Computed values

Within DFT-HSE06, zincblende beryllium telluride is found to have a computed band gap of 2.62 eV. As measured, it has a band gap of 2.8 eV (indirect).
Within r2SCANh, Ga3AlAs4 in P1 (ordering with Cm symmetry, 42% of pairs unlike) is found to have a computed band gap of 1.58 eV. Experiment gives Ga0.75Al0.25As (alloy, F-43m) a band gap of 1.81 eV (film, 300 K, direct, reflectivity).
Mn4Co4CN in P4/mmm was studied in DFT-HSE06, where its computed band gap equals 0.00 eV.
Within PBE0@PBE, In2AlGaTe6 in P1 is found to have a computed band gap of 1.99 eV.
Within HSEsol, cubic barium titanate is found to have a computed band gap of 3.03 eV. When it is measured, the band gap is 3.41 eV (thermal gap from high-temperature equilibrium conductivity (above 600 C), conductivity minimum vs PO2).
Within DFT-PBE, SnSi5C6 in Cm ((001) in-plane biaxial strain of -3%, no out-of-plane cell relaxation) is found to have a computed band gap of 1.23 eV.
Within DFT-PBEsol, Ga2ScAlO6 in R3 is found to have a computed band gap of 3.92 eV.
Sr3ZrTi2O9 in Cmmm (biaxially strained by -1.5% in the (001) plane) was studied in DFT-r2SCAN, where its computed band gap equals 2.61 eV.